DFT results

We ran BEEF-vdW on neutral Rh_Ru in RuRhAl12 in Amm2, No. 38 (56-atom cell, chemical potentials of the pure elements) (remark: doubtful: it includes the strain energy of another functional's geometry) and found that its ΔE_f is 0.02 eV.
We ran LDA on neutral Vac_Ga (site 1 of 2) in InGa2Al3Sb6 in Pm, No. 6 (48-atom cell, chemical potentials of the pure elements) (remark: doubtful: it includes the strain energy of another functional's geometry) and found that its ΔE_f is 2.39 eV.
We ran PBEsol on neutral Sb_In in Ti5In2Sb in I4/mmm, No. 139 (32-atom cell, chemical potentials of the pure elements) and found that its ΔE_f is -0.27 eV.
When a neutral Al-on-As antisite (next to 2 Al and 2 Ga) in Ga4AlP3As2 in Cm (30-atom cell, from the pure elements) is calculated with SevenNet-l3i5 (machine-learned potential), the ΔE_f is 2.38 eV.
We ran OFR2 on neutral Cu_Pt (next to 2 Cu and 10 Pt) in Pt3Cu in Cmmm, No. 65 (supercell of 32 atoms, under platinum-rich conditions) (remark: doubtful: it includes the strain energy of another functional's geometry) and found that its ΔE_f is 0.63 eV.
We ran r2SCAN on neutral Vac_Ge in Ba2GeBi5 in I4mm, No. 107 (32-atom cell, chemical potentials of the pure elements) (remark: doubtful: the cells may differ in a second way, such as a distortion that only some of them made, so their differences needn't come from the stated change) and found that its ΔE_f is -0.46 eV.
We ran MACE-MPA-0 (machine-learned potential) on neutral Sb_In in ordered In0.25Al0.75As0.5Sb0.5 in R3m, No. 160 (32-atom cell, chemical potentials of the pure elements) and found that its ΔE_f is 1.22 eV.
When neutral Vac_Y (next to 2 As, 3 Bi and 1 Sb) in Y6As2SbBi3 in P-1, No. 2 (36-atom cell, chemical potentials of the pure elements) is calculated with r2SCAN, the ΔE_f is 4.82 eV.
We ran r2SCAN on neutral Ru_Si in RuCo3Si8 in Fmmm, No. 69 (24-atom cell, chemical potentials of the pure elements) and found that its ΔE_f is 0.64 eV.
We ran r2SCAN on neutral Vac_Rh in half-Heusler HfRhAs (24-atom cell, chemical potentials of the pure elements) and found that its ΔE_f is 2.62 eV.
We ran PET-OMat-S (machine-learned potential) on neutral Sb_Al (site 3 of 6) in Al6AsSb5 in Cm, No. 8 (48-atom cell, chemical potentials of the pure elements) and found that its ΔE_f is 1.48 eV.
We ran r2SCAN on neutral Si_Co in YCoSi in P4/nmm, No. 129 (24-atom cell, chemical potentials of the pure elements) (remark: doubtful) and found that its ΔE_f is 0.72 eV.
We ran SevenNet-0 (machine-learned potential) on neutral Ir_Ga in Ir7Ga in Fm-3m, No. 225 (supercell of 32 atoms, under gallium-rich conditions) and found that its ΔE_f is 0.90 eV.
When neutral Cu_Fe in TiFeCuAl in F-43m, No. 216 (32-atom cell, chemical potentials of the pure elements) is calculated with HSE06 (remark: doubtful: it includes the strain energy of another functional's geometry), the ΔE_f is -1.45 eV.
We ran SevenNet-l3i5 (machine-learned potential) on neutral O_i in PtNb2Se6 in C2/m, No. 12 (27-atom cell, chemical potentials of the pure elements) (remark: doubtful: it includes the strain energy of another functional's geometry) and found that its ΔE_f is 0.13 eV.
When neutral Vac_W in NbWTe4 in P-3m1, No. 164 (48-atom cell, chemical potentials of the pure elements) is calculated with LDA (remark: doubtful: it includes the strain energy of another functional's geometry), the ΔE_f is 2.50 eV.
We ran vdW-DF3-opt1 on neutral Vac_La in LaYBi in P4/nmm, No. 129 (24-atom cell, chemical potentials of the pure elements) (remark: doubtful: it includes the strain energy of another functional's geometry) and found that its ΔE_f is 2.63 eV.
We ran TM on neutral Vac_Ni in BaNi2Si in P6_3/mmc, No. 194 (32-atom cell, chemical potentials of the pure elements) (remark: doubtful: it includes the strain energy of another functional's geometry) and found that its ΔE_f is 1.19 eV.
We ran r2SCAN on neutral Vac_Ca in double perovskite Ca2OsInO6 (40-atom cell, chemical potentials of the pure elements) (remark: not the ground state; doubtful) and found that its ΔE_f is 7.07 eV.
We ran r2SCAN on neutral Sb_Hf in Hf3Ti7Ga3Sb3 in P-62m, No. 189 (32-atom cell, chemical potentials of the pure elements) and found that its ΔE_f is 2.64 eV.
We ran PET-OMat-S (machine-learned potential) on neutral Sn_i in SrZnGa2Sn in Imm2, No. 44 (25-atom cell, chemical potentials of the pure elements) and found that its ΔE_f is 2.49 eV.
We ran LDA on a neutral Sr vacancy in LiSrP in P63/mmc (24-atom cell, from the pure elements) (remark: doubtful: it includes the strain energy of another functional's geometry) and found that its ΔE_f is 4.44 eV.
We ran rev-vdW-DF2 on neutral Vac_Cl (4-fold site) in Cs2AgCl7 in C2/m, No. 12 (30-atom cell, chemical potentials of the pure elements) (remark: doubtful: it includes the strain energy of another functional's geometry) and found that its ΔE_f is 1.31 eV.
We ran SevenNet-l3i5+D3(BJ) (machine-learned potential) on neutral Vac_Ir in IrAlF6 in R-3, No. 148 (32-atom cell, chemical potentials of the pure elements) and found that its ΔE_f is 2.84 eV.
When neutral Vac_In (next to 4 P) in ordered InP0.75As0.125Sb0.125 in Amm2, No. 38 (32-atom cell, chemical potentials of the pure elements) is calculated with MS0 (remark: doubtful: it includes the strain energy of another functional's geometry), the ΔE_f is 4.51 eV.
When neutral Pd_Rh in RhPd2In4 in I4/mmm, No. 139 (28-atom cell, chemical potentials of the pure elements) is calculated with vdW-DF3-opt2 (remark: doubtful: it includes the strain energy of another functional's geometry), the ΔE_f is -0.16 eV.
We ran vdW-DF2 on neutral Sn_i in BaVSnF6 in P1, No. 1 (27-atom cell, chemical potentials of the pure elements) (remark: doubtful: it includes the strain energy of another functional's geometry) and found that its ΔE_f is 4.22 eV.
When neutral Vac_Pd (site 1 of 5) in MgTiPd14 in P4/mmm, No. 123 (32-atom cell, chemical potentials of the pure elements) is calculated with r2SCAN, the ΔE_f is 1.33 eV.
When neutral Vac_Ga (next to 3 As and 1 Sb) in In4Ga3As6Sb in R3m, No. 160 (42-atom cell, chemical potentials of the pure elements) is calculated with r2SCAN, the ΔE_f is 3.31 eV.
When a neutral Ga vacancy (site 3 of 3) in Y2PdCu3Ga4 in P-4m2 (30-atom cell, from the pure elements) is calculated with r2SCAN, the ΔE_f is 1.82 eV.
We ran PBEsol on neutral O_i in LaThPt4Si4 in C2/m, No. 12 (30-atom cell, chemical potentials of the pure elements) and found that its ΔE_f is -2.79 eV.
When neutral Vac_Si in ordered Ni2Ge0.5Si0.5 in P4mm, No. 99 (24-atom cell, chemical potentials of the pure elements) is calculated with LDA (remark: doubtful: it includes the strain energy of another functional's geometry), the ΔE_f is 3.73 eV.